DFT results

formula, symmetry, case, functional, remark, result
one Au atom on substrate-free monolayer 1H-MoSe2 with a Mo-centred vacancy including three of its first-shell Se atoms (cut from the top face), -, "adsorption minimum, atom coming from beneath the sheet", r2SCAN+rVV10, -, Bader charge of Au -0.22 e; atomic moment of gold by Hirshfeld analysis 0.03 μ_B; total magnetic moment 1 μ_B; nearest-neighbour Au–Se distance 2.67 Å; nearest-neighbour Au–Mo distance 2.70 Å
4-layer stack of BN in Ab Bc Ab Ba stacking, -, "atomic planes listed from the bottom, A/B/C for anions and a/b/c for cations", rev-vdW-DF2, not checked against measurements, "vertical distance between the adjacent surface atomic planes of layers 1 and 2, counted from the bottom 3.272 Å; vertical distance between the adjacent surface atomic planes of layers 2 and 3, counted from the bottom 3.259 Å; vertical distance between the adjacent surface atomic planes of layers 3 and 4, counted from the bottom 3.285 Å"
amorphous In-Ga-Zn oxide (In:Ga:Zn = 1:3:2), -, "O atom (neighbours Ga at 1.86 Å (which has 4 O), Zn at 1.94 Å (4 O), Zn at 1.94 Å (4 O), In at 2.40 Å (4 O); 3.03 Å from the defect) at an O vacancy (charge +1; the missing O was bonded to 2 In and 1 Ga; nearest metals In at 1.6 Å, In at 2.3 Å, Ga at 2.8 Å, Zn at 3.3 Å and Ga at 3.4 Å)", LAK on r2SCAN geometries, not checked against measurements; a learned potential made the glass; this form is never the stable one in HSE06, contact hyperfine parameter for O-17 -48.8 MHz; ¹⁷O HFC tensor principal value of least magnitude -39.3 MHz; intermediate-magnitude ¹⁷O A-tensor principal component -39.4 MHz; oxygen-17 principal hyperfine parameter A of largest magnitude -67.9 MHz
"SrTiO3 in the perovskite structure with 1 Na and 1 F substituting for Sr and O, respectively, per 4 f.u.", -, "minimum-energy configuration among those sampled, fully optimized, Cm symmetry, a ≤ b ≤ c in pseudocubic notation", r2SCAN+rVV10, not checked against measurements; omits the quantum motion that keeps real SrTiO3 non-polar; includes local shifts around the defects, polar displacement parallel to a averaged over titanium sites 0.081 Å; average polar displacement of Ti along b 0.000 Å; c component of the average Ti polar displacement 0.092 Å
titanium self-diffusion along the symmetric [1-210] tilt grain boundary on the (10-12) plane in hcp Ti, -, -, RPBE, the same calculation in r2SCAN missed its lab check, Ti SIA migration energy along [1-210] 0.17 eV; Ti SIA migration energy along [10-1-1] 0.45 eV
bare monoclinic ZrO2(-111), -, "S atom (in SH; bonded to H, and to Zr of the surface) of reacted H2S (split into SH (on Zr) and H (on O)), coverage 0.75 per nm²", r2SCAN ΔSCF on r2SCAN+rVV10 geometries, not checked against measurements; other products may be lower, sulfur 2p3/2 core-electron binding energy shift (ΔCEBE) from S bonded to 2 H in gaseous H2S -3.59 eV; initial-state part of BE(S 2p3/2) − BE(2p3/2 of S bonded to 2 H in H2S gas) -0.99 eV; S 2p3/2 final-state shift (screening part only) vs. S bonded to 2 H in H2S(g) -2.60 eV
gaseous VO2Br, -, name: bromodioxovanadium, binary-encounter-Bethe (BEB) theory on Hartree-Fock orbitals with an ωB97M-V threshold, not checked against measurements; Hartree-Fock's electronic state may differ from DFT's, electron collisional ionisation rate coefficient in a Maxwellian plasma with kT_e = 2 eV 1.3e-16 m³/s; electron collisional ionisation rate coefficient in a Maxwellian plasma with kT_e = 3 eV 1.3e-15 m³/s; electron collisional ionisation rate coefficient in a Maxwellian plasma with kT_e = 5 eV 1e-14 m³/s; electron collisional ionisation rate coefficient in a Maxwellian plasma with kT_e = 10 eV 5.8e-14 m³/s
S substituting for Sc at the Σ11 (113)[1-10] symmetric tilt grain boundary in L12 Al3Sc, -, one solute atom per 1.11 nm², DFT-r2SCAN, not checked against measurements, "Rice-Wang change in work of separation per solute atom, solute at its most stable site on either fracture surface (negative if embrittling) -1.91 eV; Δ(2γ_int), solute at its most stable site on either fracture surface -0.28 J m⁻²; surface segregation energy from a substitutional site in bulk Al3Sc, solute at its most stable site on either fracture surface (negative if bound) -3.57 eV"
α-cristobalite SiO2(101) surface with 4.9 single silanol groups per nm², -, "C atom (in C7H19HfN2O; bonded to 2 H, N and C; one of 2 alike) of the adsorbed product of the step O-Hf(NEtMe)3* + MeOH → O-Hf(NEtMe)2(OMe)* + HNEtMe (earlier: Hf(NEtMe)4 binds at O-H and loses NEtMe as HNEtMe), θ = 0.61 nm⁻²", PBEsol ΔSCF on r2SCAN+rVV10 geometries, not checked against measurements; the product may have lower forms, "E_B(C 1s) − E_B(C 1s of C bonded to 2 H, N and C in gas-phase Hf(NEtMe)4) -0.31 eV"
dissociative electron attachment to gas-phase CH2F2 yielding CHF2⁻ + H, -, -, ωB97M-V//ωB97X-D3(BJ), not checked against measurements, thermochemical threshold at 0 K 3.54 eV
clean W(110) single-crystal surface, -, "ordered monolayer of the phosphonic acid C12H11O3P (R-PO(OH)2 → RPO3H* + ½ H2, R = biphenyl-4-yl), 3.54 molecules/nm², 1 per cell", r2SCAN+rVV10 on rev-vdW-DF2 geometries, this kind of calculation missed its lab check; such changes were mostly too negative, Φ_coated − Φ_uncoated -2.34 eV
Cu3Pd, Pm-3m, "complex stacking fault on (111), with a shift of 1/6[11-2]", RPBE on r2SCAN geometries, the same calculation in r2SCAN missed its lab check, fault energy per unit area 96.4 mJ/m²
Ge dangling bond back-bonded to two Ge and one O near the Al2O3/Ge(001) interface, -, "0.3 Å into the Ge from interface 2, the lower (001) face of Ge against Al2O3, total charge +1, reaction: among the atoms of Ge-H + H in a bond of the channel, a step that breaks Ge-H, Ge-H, Ge-H and O-Al and forms Ge-H, Ge-Ge and O-H", DFT-r2SCAN, one path at one site in one model; not checked against measurements, reaction energy (negative = exothermic) -2.06 eV
rutile GeO2, "P4_2/mnm, #136", "silicon at the germanium position, charge 0, atom: Ge with 6 O at 1.89 to 1.90 Å, 2.8 Å from the defect", r2SCAN ΔSCF, such values missed their lab check, Ge 2p core-level shift relative to the perfect crystal 0.05 eV; initial-state contribution to the Ge 2p core-level shift relative to the perfect crystal 0.05 eV; final-state term of the Ge 2p CLS (referenced to the defect-free bulk) 0.00 eV
"Gd- and Nb-codoped o-HfO2 (Pca2₁), Gd at 3.12% and Nb at 3.12% of the cation sublattice", -, "fully relaxed, single Hf30GdNbO64 SQS", DFT-PBEsol, -, "direction-averaged clamped-strain static permittivity 23.0; ε_a at fixed strain (static, long axis) 20.6; ε_b at fixed strain (static) 25.5; ε_c at fixed strain (static, polar axis) 23.0"
amorphous Al2O3 with 7.2 OH per nm², -, "reaction [C4H12NSi]* + Mo(cht)(CO)3 → [C4H12NSi]Mo(cht)(CO)2* + CO (Mo(cht)(CO)3 = tricarbonyl(cycloheptatriene)molybdenum) at a full inhibitor layer of bis(dimethylamino)dimethylsilane (bound by SiMe2(NMe2)2 + H* → SiC4H12N* + C2H7N; 1.8 per nm²), less one molecule per cell,, 1.11 nm² cell", optB88-vdW//r2SCAN+rVV10, not checked against measurements; one patch of a glass that a learned potential made; the slab has a lower form, E(separated products) − E(separated reactants) 0.52 eV